Simulation summary

compound	symmetry	case	method	result
Au2Ca3Sb4Zn2	P-3m1	-	GAM	electronic density of states near the Fermi level (within about 0.4 eV) 0.167 states/eV per atom
WMoC2	Imm2	-	SOGGA	electronic density of states near the Fermi level (within about 0.4 eV) 0.201 states/eV per atom
Co3Ir3MoW	P-6m2	palladium replacing cobalt (PdCo), 1 in 9	hybrid DFT (HSE06)	electronic density of states near the Fermi level (within about 0.4 eV) 0.327 states/eV per atom; spin polarisation near the Fermi level 11.17 %; net μ_spin per cell 13.4 μ_B; largest on-site spin moment 2.026 μ_B
As4Ca2Ni3Pd	P-4m2	indium replacing palladium (InPd), 1 in 4	DFT-LDA	electronic density of states near the Fermi level (within about 0.4 eV) 0.471 states/eV per atom
RuB2 (ruthenium diboride)	Pmmn	gallium replacing boron (GaB), 12.5% Ga	TM	electronic density of states near the Fermi level (within about 0.4 eV) 0.271 states/eV per atom
Sr4ZnIn	P4/mmm	-	DFT (r2SCAN)	electronic density of states near the Fermi level (within about 0.4 eV) 0.756 states/eV per atom
NbRu3	I4/mmm	Mn substituting for Ru (site 2 of 2), 1 in 24	DFT (r2SCAN)	electronic density of states near the Fermi level (within about 0.4 eV) 1.012 states/eV per atom; spin polarisation near the Fermi level -2.62 %; net μ_spin per cell 2.695 μ_B; largest on-site spin moment 3.589 μ_B
LaO6Rh2	P-31m	-	DFT (r2SCAN)	electronic density of states near the Fermi level (within about 0.4 eV) 0.458 states/eV per atom; spin polarisation near the Fermi level -55.14 %; largest on-site spin moment 0.814 μ_B